DFT results

| Crystal | Space group | Case | Theory | Remark | Result |
|---|---|---|---|---|---|
| HfSn3S6Te2 | P3m1, trigonal | - | rVV10 | - | density of states within about 0.4 eV of the Fermi level 0.244 states/eV per atom; shear modulus (Hill average) 16.43 GPa; Young's modulus (Hill average) 42.57 GPa; elastic constant C11 89.19 GPa; elastic constant C12 36.12 GPa; elastic constant C13 16.02 GPa |
| Ta2MnVPt4 | Cmmm, orthorhombic | - | HSEsol | - | density of states within about 0.4 eV of the Fermi level 0.446 states/eV per atom; spin polarisation near the Fermi level -41.35 %; highest zone-centre vibration of the computed cell 271.3 cm⁻¹; largest spin moment on one atom 3.892 μB |
| Al2HfN2 | C2/m | - | r2SCAN | - | density of states within about 0.4 eV of the Fermi level 0.280 states/eV per atom |
| Sc2ZrInO | P4/mmm, tetragonal | - | r2SCAN | - | density of states within about 0.4 eV of the Fermi level 0.707 states/eV per atom |
| ordered Zn0.75Cd0.25As2 | P-3m1, trigonal | - | r2SCAN | doubtful | density of states within about 0.4 eV of the Fermi level 0.386 states/eV per atom |
| Si3Sb4 | Fd-3m, cubic | - | HSE06 | - | density of states within about 0.4 eV of the Fermi level 0.510 states/eV per atom |
| TaVIr2O8 | Immm, orthorhombic | +1% biaxial strain in the (001) plane, other dimensions held | optB88-vdW | - | density of states within about 0.4 eV of the Fermi level 0.405 states/eV per atom; spin polarisation near the Fermi level 29.64 %; largest spin moment on one atom 1.119 μB |
| HfCoNiGa | Imm2, orthorhombic | - | BEEF-vdW | - | density of states within about 0.4 eV of the Fermi level 0.825 states/eV per atom |